DFT results

reaction Mo((CH3)3CN)2Cl2* → Mo((CH3)3CN)Cl2* + (CH3)3CN* on Mo(110) precovered with 3.4 C2H5 per nm², slab area 1.75 × 10⁻¹⁴ cm² per cell
functional: harmonic transition-state theory on rev-vdW-DF2
remark: this method missed its lab check on clean surfaces' barriers; it may split as it lands; may be too fast, as any rise to the separated fragments isn't counted
log10 of the forward rate constant in s⁻¹ (200 °C): 4.3
log10 of the forward rate constant in s⁻¹ (300 °C): 5.7
log10 of the forward rate constant in s⁻¹ (400 °C): 6.6

elementary step Al(CH₃)₂* + RuF₅* → Al(CH₃)₂F* + RuF₄* on Al/Ru-terminated RuAl(110)
functional: harmonic transition-state theory on rev-vdW-DF2
remark: this method missed its lab check on barriers
log10 of the forward rate constant in s⁻¹ (200 °C, per site at unit coverages): 9.8
log10 of the forward rate constant in s⁻¹ (300 °C, per site at unit coverages): 10.2
log10 of the forward rate constant in s⁻¹ (400 °C, per site at unit coverages): 10.5
log10 of the backward rate constant in s⁻¹ (300 °C, per site at unit coverages): -2.9

decomposition of surface-bound CH₃CH₂OH to surface-bound CH₃CHOH and H on Ru(0001) with 2.9 coadsorbed PF₃ per nm², slab area 1.02 × 10⁻¹⁴ cm² per cell
functional: harmonic transition-state theory on r2SCAN+rVV10//rev-vdW-DF2
remark: the same calculation in rev-vdW-DF2 missed its lab check on clean surfaces' barriers
log10 of the forward rate constant in s⁻¹ (200 °C): 6.2
log10 of the forward rate constant in s⁻¹ (300 °C): 7.3
log10 of the forward rate constant in s⁻¹ (400 °C): 8.1
log10 of the backward rate constant in s⁻¹ (300 °C, per site at unit coverages): 5.6

the reaction Rh(acac)(cod)* → Rh(cyclo[CH2CH2CHCHCH2CHCHCH])(acac)* + H* on Rh(100), acac: acetylacetonate, cod: 1,5-cyclooctadiene
functional: harmonic transition-state theory on RPBE//rev-vdW-DF2
log10 of the forward rate constant in s⁻¹ (200 °C): 5.8
log10 of the forward rate constant in s⁻¹ (300 °C): 7.0
log10 of the forward rate constant in s⁻¹ (400 °C): 7.9
log10 of the backward rate constant in s⁻¹ (300 °C, per site at unit coverages): 6.8
log10 of the reaction probability per collision from the gas (300 °C): -12.5

surface reaction CH₂C(O)CHC(O)O_ads → CHC(O)CHC(O)O_ads + H_ads on single-crystal Pt(111)
functional: harmonic transition-state theory on optB88-vdW//rev-vdW-DF2
remark: the same calculation in rev-vdW-DF2 missed its lab check on barriers
log10 of the forward rate constant in s⁻¹ (200 °C): 2.7
log10 of the forward rate constant in s⁻¹ (300 °C): 4.5
log10 of the forward rate constant in s⁻¹ (400 °C): 5.8
log10 of the backward rate constant in s⁻¹ (300 °C, per site at unit coverages): 6.9

reaction Ir(MeCp)(cod)* → Ir(cyclo[C(CH2)CHCHCHCH])(cod)* + H* on Ir(111) precovered with 5.0 O per nm², 1.61 nm² cell, cod: 1,5-cyclooctadiene
functional: harmonic transition-state theory on RPBE//rev-vdW-DF2
remark: may be too fast, as any rise to the separated fragments isn't counted; the reactant is unbound in this method, so this means little
log10 of the forward rate constant in s⁻¹ (200 °C): 3.7
log10 of the forward rate constant in s⁻¹ (300 °C): 5.4
log10 of the forward rate constant in s⁻¹ (400 °C): 6.5

reaction Ti(CH3)2Cp2* → Ti(CH3)Cp2* + CH3* on Si-terminated C54-TiSi2(111) precovered with 3.9 N(CH3)2 per nm², slab area 1.82 × 10⁻¹⁴ cm² per cell
functional: harmonic transition-state theory on optB88-vdW//rev-vdW-DF2
remark: the same calculation in rev-vdW-DF2 missed its lab check on clean surfaces' barriers; the search may have missed a lower arrangement of the layer; may be too fast, as any rise to the separated fragments isn't counted
log10 of the forward rate constant in s⁻¹ (200 °C): 2.9
log10 of the forward rate constant in s⁻¹ (300 °C): 4.5
log10 of the forward rate constant in s⁻¹ (400 °C): 5.6
log10 of the reaction probability per collision from the gas (300 °C, if the layer doesn't block it): -6.6

reaction Cu(cyclo[CCH2CH2CHCHCH2CH2CH])(hfac)* → Cu(hfac)* + cyclo[CCH2CH2CHCHCH2CH2CH]* on Al/Cu-terminated θ-CuAl2(101), hfac: hexafluoroacetylacetonate
functional: harmonic transition-state theory on optB88-vdW//rev-vdW-DF2
remark: the same calculation in rev-vdW-DF2 missed its lab check on barriers; the saddle has no imaginary mode on a rigid slab; the barrier may be too low, as DFT didn't follow the whole path
log10 of the forward rate constant in s⁻¹ (200 °C): 9.4
log10 of the forward rate constant in s⁻¹ (300 °C): 10.0
log10 of the forward rate constant in s⁻¹ (400 °C): 10.4
log10 of the backward rate constant in s⁻¹ (300 °C, per site at unit coverages): 5.2

reaction MoH2Cp2* → MoHCp2* + H* on Si-terminated tetragonal MoSi2(112) precovered with 3.0 (Cp) per nm², slab area 1.65 × 10⁻¹⁴ cm² per cell
functional: harmonic transition-state theory on r2SCAN+rVV10//rev-vdW-DF2
remark: the same calculation in rev-vdW-DF2 missed its lab check on clean surfaces' barriers; the search may have missed a lower arrangement of the layer; may be too fast, as any rise to the separated fragments isn't counted
log10 of the forward rate constant in s⁻¹ (200 °C): 5.3
log10 of the forward rate constant in s⁻¹ (300 °C): 6.6
log10 of the forward rate constant in s⁻¹ (400 °C): 7.6

Cl elimination from adsorbed MoO₂Cl₂ to adsorbed MoO₂Cl on Si-terminated Mo₃Si(110) already carrying 7.4 Cl/nm², slab area 1.35 × 10⁻¹⁴ cm² per cell
functional: harmonic transition-state theory on r2SCAN+rVV10//rev-vdW-DF2
remark: the same calculation in rev-vdW-DF2 missed its lab check on clean surfaces' barriers; the layer rearranges into a higher form than its reference, and a lower one may exist; the barrier may be too high, as the path starts above the reactants' lowest state; the saddle is mainly another motion than the bond's breaking; may be too fast, as any rise to the separated fragments isn't counted
log10 of the forward rate constant in s⁻¹ (200 °C): -4.8
log10 of the forward rate constant in s⁻¹ (300 °C): -1.7
log10 of the forward rate constant in s⁻¹ (400 °C): 0.5

Cl loss from SiCl₃N(C(CH₃)(NCH₃))(CH₃)* to give SiCl₂N(C(CH₃)(NCH₃))(CH₃)* + Cl* on the Co/Si-terminated (110) facet of CoSi₂
functional: harmonic transition-state theory on rev-vdW-DF2
remark: this method missed its lab check on barriers; a lower, chelated state may have been missed; the saddle is mainly another motion than the bond's breaking
log10 of the forward rate constant in s⁻¹ (200 °C): 7.4
log10 of the forward rate constant in s⁻¹ (300 °C): 8.1
log10 of the forward rate constant in s⁻¹ (400 °C): 8.6

cleavage of AlBrI* into AlBr* + I* on a D0₂₃ ZrAl₃(110) slab terminated by Al
functional: harmonic transition-state theory on rev-vdW-DF2
remark: this method missed its lab check on barriers
log10 of the forward rate constant in s⁻¹ (200 °C): 10.9
log10 of the forward rate constant in s⁻¹ (300 °C): 11.2
log10 of the forward rate constant in s⁻¹ (400 °C): 11.4
log10 of the backward rate constant in s⁻¹ (300 °C, per site at unit coverages): 11.6